Calculated properties

With PET-OMat-S (machine-learned potential), we obtain for Sc2TeS (R3m) a formation energy of -1.53 eV/atom.